First-principles data

palladium(II) selenide (PdSe) (space group No. 135), N$_{\mathrm{i}}$ center; r2SCAN, against HSE06's band edges; donor ionization energy ΔE$_{D}$ from the conduction band edge 0.49 eV; acceptor ionization energy 0.88 eV; distance of the deepest charge transition level from the closer band edge 0.43 eV
alpha-gallium germanium telluride; optB88-vdW; magnetization M 0.00 μ_B/atom
La$_{4}$Bi$_{2}$O (space group No. 139); r2SCAN+rVV10; elongation of the equilibrium crystal habit 1; Wulff shape flatness 1.37; weighted surface energy of the Wulff shape 0.73 J/m²; 5 nm particle formation energy -1.430 eV atom⁻¹; {001} Wulff area fraction 34.1 %
YTi$_{7}$Nb$_{8}$C$_{16}$ (space group No. 2); r2SCAN meta-GGA (remark: metallic, and in good metals electrons carry most of the heat); Debye velocity v$_{D}$ 6.17 km s⁻¹; maximum sound velocity over all directions 9.46 km s⁻¹; min. single-crystal sound speed (all directions) 5.37 km s⁻¹; longitudinal acoustic impedance of the polycrystalline aggregate 58.7 MRayl; minimum lattice thermal conductivity at 300 K (Cahill model) 1.56 W/(m·K)
Y$_{4}$Ge$_{3}$ (space group No. 220); r2SCAN meta-GGA; B$_{0}$ 71 GPa
Li2ZnGeO4 (space group Pc); HSE06 hybrid DFT; calculated minimum direct band gap 5.09 eV; calculated band-gap energy (incl. SOC) 5.09 eV
stannite-type CZGSe; r2SCAN meta-GGA; elastic shear modulus 30 GPa; elastic modulus 79 GPa
Cu2NiMn3O8 (space group R-3m); r2SCAN meta-GGA; V/N 10.0 Å3/atom